orthorhombic AgZn5Al2 (No. 55)
functional: DFT (r2SCAN)
mean Bader basin volume V_Bader of Ag: 19.6 Å3
mean Bader basin volume V_Bader of Zn: 15.4 Å3
mean Bader basin volume V_Bader of Al: 12.4 Å3

rhombohedral Rb3K3PuI8 (No. 166)
functional: r2SCAN+U
mean Bader basin volume V_Bader of Rb: 31.0 Å3
mean Bader basin volume V_Bader of K: 23.9 Å3
mean Bader basin volume V_Bader of Pu: 26.9 Å3
mean Bader basin volume V_Bader of I: 61.2 Å3

tetragonal Ca2AgIn5 (No. 139)
functional: DFT (r2SCAN)
mean Bader basin volume V_Bader of Ca: 14.2 Å3
mean Bader basin volume V_Bader of Ag: 26.5 Å3
mean Bader basin volume V_Bader of In: 28.5 Å3

tetragonal Rb2PuO5 (No. 123)
functional: DFT (r2SCAN)
mean Bader basin volume V_Bader of Rb: 26.3 Å3
mean Bader basin volume V_Bader of Pu: 12.4 Å3
mean Bader basin volume V_Bader of O: 17.0 Å3

orthorhombic Cs2Pb2I5Br (No. 38)
functional: r2SCAN+rVV10
mean Bader basin volume V_Bader of Cs: 43.2 Å3
mean Bader basin volume V_Bader of Pb: 25.9 Å3
mean Bader basin volume V_Bader of I: 54.4 Å3
mean Bader basin volume V_Bader of Br: 42.0 Å3

hexagonal KMo3Se3 (No. 176)
functional: DFT (r2SCAN)
mean Bader basin volume V_Bader of K: 21.7 Å3
mean Bader basin volume V_Bader of Mo: 14.7 Å3
mean Bader basin volume V_Bader of Se: 32.8 Å3

SrAgAl3 (I4mm)
functional: DFT (r2SCAN)
mean Bader basin volume V_Bader of Sr: 19.3 Å3
mean Bader basin volume V_Bader of Ag: 31.0 Å3
mean Bader basin volume V_Bader of Al: 19.6 Å3

Hf3NiPd3As4 (Pm)
functional: DFT (r2SCAN)
mean Bader basin volume V_Bader of Hf: 13.7 Å3
mean Bader basin volume V_Bader of Ni: 13.4 Å3
mean Bader basin volume V_Bader of Pd: 18.2 Å3
mean Bader basin volume V_Bader of As: 20.8 Å3